First-principles data

We ran r2SCAN (CP2K, relaxed) on Ge transfer between bridging O atoms on the same Si⁴⁺ (Si–O–Si angles 123° and 127°) around site 9 in a-SiO2 model A and found that its defect formation energy E_form, taking the atom in crystalline silicon as the reference is 3.59 eV.
We ran r2SCAN meta-GGA on Al-doped a-Ti0.62(Si,Ge)0.38/Si0.5Ge0.5 contact sample 3 (dopant on Si site 1, plane 2, coordination: 1 Ge + 3 Si) and found that its change in volume relative to the undoped structure is 0.721 Å3, its residual ΔE after dopant removal is 0.00054 eV and its magnitude of the volume change remaining once the dopant is removed is 0.00061 Å3.
When the Si diffusion step via Si(0)–Si(3+)–O (entry 17, with Si–Si distance 2.34 Å and Si–O–Si angle 129°) in Si(110)–SiO2 interface model H strained by -3.0% is calculated with HSE06 (VASP, on relaxed structures, hybrid on mesh: True, mesh: 3), the energy difference for the hop (final minus initial) is -0.330 eV.
When adsorbed oxygen on a single-layer Co skin on Ir(111) (slab strained by -4.8%) is calculated with the mean of r2SCAN and BEEF-vdW, the energy of adsorption of oxygen at 1/4 ML surface coverage is -2.89 eV, the differential E_ad of O (θ from 1/4 to 1/2 ML) is -2.17 eV, the differential adsorption energy of oxygen on going from 1/2 to 1 monolayer is -1.76 eV, the ΔΦ at 1/4 ML is 0.56 eV and the layer inversion energy for the two outermost layers under adsorbed oxygen is 0.37 eV atom⁻¹.
We ran the mean of r2SCAN and BEEF-vdW on oxygen on a monolayer of Re on Os(0001) and found that its energy of adsorption of oxygen at 1/4 ML surface coverage is -3.45 eV, its differential E_ad of O (θ from 1/4 to 1/2 ML) is -3.32 eV, its differential adsorption energy of oxygen on going from 1/2 to 1 monolayer is -3.02 eV, its ΔΦ at 1/4 ML is -0.02 eV, its O–surface stretching frequency at 1/4 ML is 537 cm-1 and its layer inversion energy for the two outermost layers under adsorbed oxygen is 0.27 eV atom⁻¹.
When the antimony impurity occupying silicon site 8 in plane 5, surrounded by 4 Si, at an amorphous Ti0.50Si0.50 contact on silicon (wide sample 1) is calculated with HSE06 (our DFT code, unrelaxed, spin orbit: False), the dopant segregation energy referenced to the bulk is -0.28 eV and the change in electron Schottky barrier height is -0.490 eV.
We ran LDA (VASP, on a learned potential's structure, mesh ang: 32) on a Σ9(221) boundary in copper with sulfur replacing the host atom at the tightly packed site and found that its segregation energy per defect is -0.56 eV.
When the SiH(SiH3) insertion step at the H3Si–SiH3 bond is calculated with CCSD(T) at the basis limit, the energy of the insertion transition state relative to the free reactants is 4.30 kJ/mol, the energy of reaction is -238.48 kJ/mol and the singlet-triplet energy gap ΔE_ST of the attacker is 64.17 kJ/mol.